{"formula": "Al5GaSc2", "sg": "P4/mmm", "case": "spin-orbit: if heavy", "xc": "DFT-r2SCAN", "phonon-limited resistivity at 300 K along the best direction in r2SCAN, with any correction for spin-orbit coupling [μΩ cm]": 7.39, "ratio of the highest to the lowest resistivity by direction in r2SCAN, with any correction for spin-orbit coupling": 1.02, "phonon-limited resistivity at 77 K by Ziman's formula [μΩ cm]": 0.65, "rise of the phonon-limited resistivity with temperature at 300 K in r2SCAN, with any correction for spin-orbit coupling [% per K]": 0.402, "Drude lifetime of the electrons at 300 K in r2SCAN, with any correction for spin-orbit coupling [fs]": 19.3, "plasma energy in r2SCAN, with any correction for spin-orbit coupling [eV]": 5.84}
{"formula": "Ti3LiC2O2", "sg": "R-3m", "case": "spin-orbit: if heavy", "xc": "DFT-r2SCAN", "phonon-limited resistivity at 300 K along the best direction in r2SCAN, with any correction for spin-orbit coupling [μΩ cm]": 11.17, "ratio of the highest to the lowest resistivity by direction in r2SCAN, with any correction for spin-orbit coupling": 73.14, "phonon-limited resistivity at 77 K by Ziman's formula in r2SCAN, with any correction for spin-orbit coupling [μΩ cm]": 0.66, "rise of the phonon-limited resistivity with temperature at 300 K [% per K]": 0.514, "Drude lifetime of the electrons at 300 K in r2SCAN, with any correction for spin-orbit coupling [fs]": 19.2, "plasma energy in r2SCAN, with any correction for spin-orbit coupling [eV]": 3.91}
{"formula": "Li5Cu2Al2", "sg": "P-3m1", "case": "spin-orbit: if heavy", "xc": "DFT-r2SCAN", "phonon-limited resistivity at 300 K along the best direction in r2SCAN, with any correction for spin-orbit coupling [μΩ cm]": 8.70, "ratio of the highest to the lowest resistivity by direction in r2SCAN, with any correction for spin-orbit coupling": 1.79, "phonon-limited resistivity at 77 K by Ziman's formula [μΩ cm]": 1.29, "rise of the phonon-limited resistivity with temperature at 300 K in r2SCAN, with any correction for spin-orbit coupling [% per K]": 0.390, "Drude lifetime of the electrons at 300 K in r2SCAN, with any correction for spin-orbit coupling [fs]": 10.7, "plasma energy in r2SCAN, with any correction for spin-orbit coupling [eV]": 6.70}
{"formula": "Ti2ScB6", "sg": "R-3m", "case": "spin-orbit: if heavy", "xc": "DFT-r2SCAN", "phonon-limited resistivity at 300 K along the best direction in r2SCAN, with any correction for spin-orbit coupling [μΩ cm]": 6.80, "ratio of the highest to the lowest resistivity by direction in r2SCAN, with any correction for spin-orbit coupling": 1.17, "phonon-limited resistivity at 77 K by Ziman's formula in r2SCAN, with any correction for spin-orbit coupling [μΩ cm]": 0.19, "rise of the phonon-limited resistivity with temperature at 300 K in r2SCAN, with any correction for spin-orbit coupling [% per K]": 0.543, "Drude lifetime of the electrons at 300 K in r2SCAN, with any correction for spin-orbit coupling [fs]": 27.1, "plasma energy in r2SCAN, with any correction for spin-orbit coupling [eV]": 5.02}
{"formula": "Al17Ga3TcMo2Nb", "sg": "P312", "case": "spin-orbit: if heavy", "xc": "DFT-r2SCAN", "phonon-limited resistivity at 300 K along the best direction in r2SCAN, with any correction for spin-orbit coupling [μΩ cm]": 16.25, "ratio of the highest to the lowest resistivity by direction in r2SCAN, with any correction for spin-orbit coupling": 2.42, "phonon-limited resistivity at 77 K by Ziman's formula in r2SCAN, with any correction for spin-orbit coupling [μΩ cm]": 1.92, "rise of the phonon-limited resistivity with temperature at 300 K in r2SCAN, with any correction for spin-orbit coupling [% per K]": 0.400, "Drude lifetime of the electrons at 300 K in r2SCAN, with any correction for spin-orbit coupling [fs]": 25.0, "plasma energy in r2SCAN, with any correction for spin-orbit coupling [eV]": 3.11}
{"formula": "Cr2MoC", "sg": "Cmcm", "xc": "DFT-r2SCAN", "phonon-limited resistivity at 300 K along the best direction in r2SCAN, with any correction for spin-orbit coupling [μΩ cm]": 31.66}
{"formula": "TiSc4N4", "sg": "I4/m", "case": "spin-orbit: if heavy", "xc": "DFT-r2SCAN", "phonon-limited resistivity at 300 K along the best direction in r2SCAN, with any correction for spin-orbit coupling [μΩ cm]": 26.16, "ratio of the highest to the lowest resistivity by direction in r2SCAN, with any correction for spin-orbit coupling": 1.76, "phonon-limited resistivity at 77 K by Ziman's formula [μΩ cm]": 1.21, "rise of the phonon-limited resistivity with temperature at 300 K in r2SCAN, with any correction for spin-orbit coupling [% per K]": 0.494, "Drude lifetime of the electrons at 300 K in r2SCAN, with any correction for spin-orbit coupling [fs]": 16.4, "plasma energy in r2SCAN, with any correction for spin-orbit coupling [eV]": 3.12}
{"formula": "Zr3Be4Se", "sg": "P-6m2", "case": "spin-orbit: if heavy", "xc": "DFT-r2SCAN", "phonon-limited resistivity at 300 K along the best direction in r2SCAN, with any correction for spin-orbit coupling [μΩ cm]": 27.05, "ratio of the highest to the lowest resistivity by direction in r2SCAN, with any correction for spin-orbit coupling": 5.26, "phonon-limited resistivity at 77 K by Ziman's formula [μΩ cm]": 3.74, "rise of the phonon-limited resistivity with temperature at 300 K in r2SCAN, with any correction for spin-orbit coupling [% per K]": 0.433, "Drude lifetime of the electrons at 300 K in r2SCAN, with any correction for spin-orbit coupling [fs]": 18.1, "plasma energy in r2SCAN, with any correction for spin-orbit coupling [eV]": 2.70}
{"formula": "Al5Co2", "sg": "P63/mmc", "xc": "DFT-r2SCAN", "phonon-limited resistivity at 300 K along the best direction in r2SCAN, with any correction for spin-orbit coupling [μΩ cm]": 16.59}
{"formula": "MgCd", "sg": "Pmma", "case": "spin-orbit: if heavy", "xc": "DFT-r2SCAN", "phonon-limited resistivity at 300 K along the best direction in r2SCAN, with any correction for spin-orbit coupling [μΩ cm]": 5.39, "ratio of the highest to the lowest resistivity by direction in r2SCAN, with any correction for spin-orbit coupling": 1.46, "phonon-limited resistivity at 77 K by Ziman's formula in r2SCAN, with any correction for spin-orbit coupling [μΩ cm]": 1.20, "rise of the phonon-limited resistivity with temperature at 300 K in r2SCAN, with any correction for spin-orbit coupling [% per K]": 0.353, "Drude lifetime of the electrons at 300 K in r2SCAN, with any correction for spin-orbit coupling [fs]": 16.2, "plasma energy in r2SCAN, with any correction for spin-orbit coupling [eV]": 6.84}
{"formula": "AlZn2Rh3", "sg": "Cmmm", "case": "spin-orbit: if heavy", "xc": "DFT-r2SCAN", "phonon-limited resistivity at 300 K along the best direction in r2SCAN, with any correction for spin-orbit coupling [μΩ cm]": 3.79, "ratio of the highest to the lowest resistivity by direction in r2SCAN, with any correction for spin-orbit coupling": 1.16, "phonon-limited resistivity at 77 K by Ziman's formula [μΩ cm]": 0.61, "rise of the phonon-limited resistivity with temperature at 300 K in r2SCAN, with any correction for spin-orbit coupling [% per K]": 0.366, "Drude lifetime of the electrons at 300 K in r2SCAN, with any correction for spin-orbit coupling [fs]": 31.4, "plasma energy in r2SCAN, with any correction for spin-orbit coupling [eV]": 6.20}
{"formula": "Ti2BS", "sg": "P63/mmc", "case": "spin-orbit: if heavy", "xc": "DFT-r2SCAN", "phonon-limited resistivity at 300 K along the best direction in r2SCAN, with any correction for spin-orbit coupling [μΩ cm]": 19.03, "ratio of the highest to the lowest resistivity by direction in r2SCAN, with any correction for spin-orbit coupling": 4.15, "phonon-limited resistivity at 77 K by Ziman's formula [μΩ cm]": 1.60, "rise of the phonon-limited resistivity with temperature at 300 K in r2SCAN, with any correction for spin-orbit coupling [% per K]": 0.452, "Drude lifetime of the electrons at 300 K in r2SCAN, with any correction for spin-orbit coupling [fs]": 12.3, "plasma energy in r2SCAN, with any correction for spin-orbit coupling [eV]": 3.96}
{"formula": "Rh4Ru7Li", "sg": "P3m1", "case": "spin-orbit: if heavy", "xc": "DFT-r2SCAN", "phonon-limited resistivity at 300 K along the best direction in r2SCAN, with any correction for spin-orbit coupling [μΩ cm]": 9.29, "ratio of the highest to the lowest resistivity by direction in r2SCAN, with any correction for spin-orbit coupling": 8.88, "phonon-limited resistivity at 77 K by Ziman's formula in r2SCAN, with any correction for spin-orbit coupling [μΩ cm]": 1.55, "rise of the phonon-limited resistivity with temperature at 300 K in r2SCAN, with any correction for spin-orbit coupling [% per K]": 0.377, "Drude lifetime of the electrons at 300 K in r2SCAN, with any correction for spin-orbit coupling [fs]": 9.0, "plasma energy in r2SCAN, with any correction for spin-orbit coupling [eV]": 6.41}
{"formula": "Nb2Mo", "sg": "I4/mmm", "case": "spin-orbit: if heavy", "xc": "DFT-r2SCAN", "phonon-limited resistivity at 300 K along the best direction in r2SCAN, with any correction for spin-orbit coupling [μΩ cm]": 9.04, "ratio of the highest to the lowest resistivity by direction in r2SCAN, with any correction for spin-orbit coupling": 1.41, "phonon-limited resistivity at 77 K by Ziman's formula in r2SCAN, with any correction for spin-orbit coupling [μΩ cm]": 1.38, "rise of the phonon-limited resistivity with temperature at 300 K in r2SCAN, with any correction for spin-orbit coupling [% per K]": 0.368, "Drude lifetime of the electrons at 300 K in r2SCAN, with any correction for spin-orbit coupling [fs]": 8.8, "plasma energy in r2SCAN, with any correction for spin-orbit coupling [eV]": 7.46}
{"formula": "La2O", "sg": "P4/mmm", "xc": "DFT-r2SCAN", "phonon-limited resistivity at 300 K along the best direction in r2SCAN, with any correction for spin-orbit coupling [μΩ cm]": 52.62}
{"formula": "Sc3NbBe4Si4", "sg": "P-3m1", "case": "spin-orbit: if heavy", "xc": "DFT-r2SCAN", "phonon-limited resistivity at 300 K along the best direction in r2SCAN, with any correction for spin-orbit coupling [μΩ cm]": 25.13, "ratio of the highest to the lowest resistivity by direction in r2SCAN, with any correction for spin-orbit coupling": 1.68, "phonon-limited resistivity at 77 K by Ziman's formula [μΩ cm]": 2.28, "rise of the phonon-limited resistivity with temperature at 300 K in r2SCAN, with any correction for spin-orbit coupling [% per K]": 0.427, "Drude lifetime of the electrons at 300 K in r2SCAN, with any correction for spin-orbit coupling [fs]": 16.2, "plasma energy in r2SCAN, with any correction for spin-orbit coupling [eV]": 3.22}
{"formula": "Mg3B5C", "sg": "R32", "xc": "DFT-r2SCAN", "phonon-limited resistivity at 300 K along the best direction in r2SCAN, with any correction for spin-orbit coupling [μΩ cm]": 3.61}
{"formula": "Sc4As3Se", "sg": "Pm-3m", "case": "spin-orbit: if heavy", "xc": "DFT-r2SCAN", "phonon-limited resistivity at 300 K along the best direction in r2SCAN, with any correction for spin-orbit coupling [μΩ cm]": 18.20, "ratio of the highest to the lowest resistivity by direction in r2SCAN, with any correction for spin-orbit coupling": 1.00, "phonon-limited resistivity at 77 K by Ziman's formula in r2SCAN, with any correction for spin-orbit coupling [μΩ cm]": 1.84, "rise of the phonon-limited resistivity with temperature at 300 K in r2SCAN, with any correction for spin-orbit coupling [% per K]": 0.386, "Drude lifetime of the electrons at 300 K in r2SCAN, with any correction for spin-orbit coupling [fs]": 19.8, "plasma energy in r2SCAN, with any correction for spin-orbit coupling [eV]": 3.68}
{"formula": "Ni2Cu5Be", "sg": "P4/mmm", "case": "spin-orbit: if heavy", "xc": "DFT-r2SCAN", "phonon-limited resistivity at 300 K along the best direction in r2SCAN, with any correction for spin-orbit coupling [μΩ cm]": 3.09, "ratio of the highest to the lowest resistivity by direction in r2SCAN, with any correction for spin-orbit coupling": 1.18, "phonon-limited resistivity at 77 K by Ziman's formula in r2SCAN, with any correction for spin-orbit coupling [μΩ cm]": 0.40, "rise of the phonon-limited resistivity with temperature at 300 K in r2SCAN, with any correction for spin-orbit coupling [% per K]": 0.385, "Drude lifetime of the electrons at 300 K in r2SCAN, with any correction for spin-orbit coupling [fs]": 30.4, "plasma energy in r2SCAN, with any correction for spin-orbit coupling [eV]": 7.03}
{"formula": "TiMgB4", "sg": "P6/mmm", "case": "spin-orbit: if heavy", "xc": "DFT-r2SCAN", "phonon-limited resistivity at 300 K along the best direction in r2SCAN, with any correction for spin-orbit coupling [μΩ cm]": 6.17, "ratio of the highest to the lowest resistivity by direction in r2SCAN, with any correction for spin-orbit coupling": 3.93, "phonon-limited resistivity at 77 K by Ziman's formula in r2SCAN, with any correction for spin-orbit coupling [μΩ cm]": 0.13, "rise of the phonon-limited resistivity with temperature at 300 K [% per K]": 0.627, "Drude lifetime of the electrons at 300 K in r2SCAN, with any correction for spin-orbit coupling [fs]": 32.2, "plasma energy in r2SCAN, with any correction for spin-orbit coupling [eV]": 4.31}
{"formula": "Sc2AsS", "sg": "R-3m", "case": "spin-orbit: if heavy", "xc": "DFT-r2SCAN", "phonon-limited resistivity at 300 K along the best direction in r2SCAN, with any correction for spin-orbit coupling [μΩ cm]": 17.14, "ratio of the highest to the lowest resistivity by direction in r2SCAN, with any correction for spin-orbit coupling": 1.10, "phonon-limited resistivity at 77 K by Ziman's formula [μΩ cm]": 1.93, "rise of the phonon-limited resistivity with temperature at 300 K in r2SCAN, with any correction for spin-orbit coupling [% per K]": 0.384, "Drude lifetime of the electrons at 300 K in r2SCAN, with any correction for spin-orbit coupling [fs]": 11.0, "plasma energy in r2SCAN, with any correction for spin-orbit coupling [eV]": 4.93}
{"formula": "Ti4B2N3", "sg": "P-3m1", "case": "spin-orbit: if heavy", "xc": "DFT-r2SCAN", "phonon-limited resistivity at 300 K along the best direction in r2SCAN, with any correction for spin-orbit coupling [μΩ cm]": 25.44, "ratio of the highest to the lowest resistivity by direction in r2SCAN, with any correction for spin-orbit coupling": 1.15, "phonon-limited resistivity at 77 K by Ziman's formula in r2SCAN, with any correction for spin-orbit coupling [μΩ cm]": 2.00, "rise of the phonon-limited resistivity with temperature at 300 K in r2SCAN, with any correction for spin-orbit coupling [% per K]": 0.441, "Drude lifetime of the electrons at 300 K in r2SCAN, with any correction for spin-orbit coupling [fs]": 5.6, "plasma energy in r2SCAN, with any correction for spin-orbit coupling [eV]": 5.58}
{"formula": "ScZr3Ru4", "sg": "R-3m", "xc": "DFT-r2SCAN", "phonon-limited resistivity at 300 K along the best direction in r2SCAN, with any correction for spin-orbit coupling [μΩ cm]": 4.18}
{"formula": "Al7Ag2", "sg": "P-31m", "xc": "DFT-r2SCAN", "phonon-limited resistivity at 300 K along the best direction in r2SCAN, with any correction for spin-orbit coupling [μΩ cm]": 6.51, "thermal conductivity of the electrons at 300 K [W/(m K)]": 110}
{"formula": "Zr2Sc3N5", "sg": "C2/m", "case": "spin-orbit: if heavy", "xc": "DFT-r2SCAN", "phonon-limited resistivity at 300 K along the best direction in r2SCAN, with any correction for spin-orbit coupling [μΩ cm]": 11.20, "ratio of the highest to the lowest resistivity by direction in r2SCAN, with any correction for spin-orbit coupling": 1.26, "phonon-limited resistivity at 77 K by Ziman's formula [μΩ cm]": 0.54, "rise of the phonon-limited resistivity with temperature at 300 K in r2SCAN, with any correction for spin-orbit coupling [% per K]": 0.498, "Drude lifetime of the electrons at 300 K in r2SCAN, with any correction for spin-orbit coupling [fs]": 12.2, "plasma energy in r2SCAN, with any correction for spin-orbit coupling [eV]": 5.69}
{"formula": "Zr3RuC", "sg": "P4/mmm", "case": "spin-orbit: if heavy", "xc": "DFT-r2SCAN", "phonon-limited resistivity at 300 K along the best direction in r2SCAN, with any correction for spin-orbit coupling [μΩ cm]": 46.89, "ratio of the highest to the lowest resistivity by direction in r2SCAN, with any correction for spin-orbit coupling": 1.22, "phonon-limited resistivity at 77 K by Ziman's formula in r2SCAN, with any correction for spin-orbit coupling [μΩ cm]": 5.63, "rise of the phonon-limited resistivity with temperature at 300 K in r2SCAN, with any correction for spin-orbit coupling [% per K]": 0.410, "Drude lifetime of the electrons at 300 K in r2SCAN, with any correction for spin-orbit coupling [fs]": 7.4, "plasma energy in r2SCAN, with any correction for spin-orbit coupling [eV]": 3.64}
{"formula": "Zr2Sc4Si3B3Se3", "sg": "P-62m", "case": "spin-orbit: if heavy", "xc": "DFT-r2SCAN", "phonon-limited resistivity at 300 K along the best direction in r2SCAN, with any correction for spin-orbit coupling [μΩ cm]": 15.04, "ratio of the highest to the lowest resistivity by direction in r2SCAN, with any correction for spin-orbit coupling": 3.37, "phonon-limited resistivity at 77 K by Ziman's formula [μΩ cm]": 1.48, "rise of the phonon-limited resistivity with temperature at 300 K in r2SCAN, with any correction for spin-orbit coupling [% per K]": 0.437, "Drude lifetime of the electrons at 300 K in r2SCAN, with any correction for spin-orbit coupling [fs]": 34.0, "plasma energy in r2SCAN, with any correction for spin-orbit coupling [eV]": 2.71}
{"formula": "Ti2LiCO2", "sg": "P-3m1", "case": "spin-orbit: if heavy", "xc": "DFT-r2SCAN", "phonon-limited resistivity at 300 K along the best direction in r2SCAN, with any correction for spin-orbit coupling [μΩ cm]": 16.23, "ratio of the highest to the lowest resistivity by direction in r2SCAN, with any correction for spin-orbit coupling": 42.90, "phonon-limited resistivity at 77 K by Ziman's formula in r2SCAN, with any correction for spin-orbit coupling [μΩ cm]": 1.04, "rise of the phonon-limited resistivity with temperature at 300 K [% per K]": 0.481, "Drude lifetime of the electrons at 300 K in r2SCAN, with any correction for spin-orbit coupling [fs]": 11.3, "plasma energy in r2SCAN, with any correction for spin-orbit coupling [eV]": 4.25}
{"formula": "LiSrAl2", "sg": "Cmcm", "case": "spin-orbit: if heavy", "xc": "DFT-r2SCAN", "phonon-limited resistivity at 300 K along the best direction in r2SCAN, with any correction for spin-orbit coupling [μΩ cm]": 27.58, "ratio of the highest to the lowest resistivity by direction in r2SCAN, with any correction for spin-orbit coupling": 1.25, "phonon-limited resistivity at 77 K by Ziman's formula in r2SCAN, with any correction for spin-orbit coupling [μΩ cm]": 5.22, "rise of the phonon-limited resistivity with temperature at 300 K [% per K]": 0.366, "Drude lifetime of the electrons at 300 K in r2SCAN, with any correction for spin-orbit coupling [fs]": 10.1, "plasma energy in r2SCAN, with any correction for spin-orbit coupling [eV]": 3.92}
{"formula": "AlZnNiSc", "sg": "F-43m", "case": "spin-orbit: if heavy", "xc": "DFT-r2SCAN", "phonon-limited resistivity at 300 K along the best direction in r2SCAN, with any correction for spin-orbit coupling [μΩ cm]": 24.36, "ratio of the highest to the lowest resistivity by direction in r2SCAN, with any correction for spin-orbit coupling": 1.00, "phonon-limited resistivity at 77 K by Ziman's formula in r2SCAN, with any correction for spin-orbit coupling [μΩ cm]": 4.19, "rise of the phonon-limited resistivity with temperature at 300 K in r2SCAN, with any correction for spin-orbit coupling [% per K]": 0.361, "Drude lifetime of the electrons at 300 K [fs]": 11.6, "plasma energy in r2SCAN [eV]": 4.16}
{"formula": "NiCuAl4", "sg": "P4/mmm", "case": "spin-orbit: if heavy", "xc": "DFT-r2SCAN", "phonon-limited resistivity at 300 K along the best direction in r2SCAN, with any correction for spin-orbit coupling [μΩ cm]": 4.85, "ratio of the highest to the lowest resistivity by direction in r2SCAN, with any correction for spin-orbit coupling": 1.13, "phonon-limited resistivity at 77 K by Ziman's formula in r2SCAN, with any correction for spin-orbit coupling [μΩ cm]": 0.49, "rise of the phonon-limited resistivity with temperature at 300 K in r2SCAN, with any correction for spin-orbit coupling [% per K]": 0.399, "Drude lifetime of the electrons at 300 K in r2SCAN, with any correction for spin-orbit coupling [fs]": 15.5, "plasma energy in r2SCAN, with any correction for spin-orbit coupling [eV]": 7.92}
{"formula": "Ca4Pd3Ag", "sg": "Im-3m", "case": "spin-orbit: if heavy", "xc": "DFT-r2SCAN", "phonon-limited resistivity at 300 K along the best direction in r2SCAN, with any correction for spin-orbit coupling [μΩ cm]": 8.51, "ratio of the highest to the lowest resistivity by direction in r2SCAN, with any correction for spin-orbit coupling": 1.00, "phonon-limited resistivity at 77 K by Ziman's formula in r2SCAN, with any correction for spin-orbit coupling [μΩ cm]": 1.84, "rise of the phonon-limited resistivity with temperature at 300 K in r2SCAN, with any correction for spin-orbit coupling [% per K]": 0.344, "Drude lifetime of the electrons at 300 K [fs]": 25.9, "plasma energy in r2SCAN [eV]": 4.71}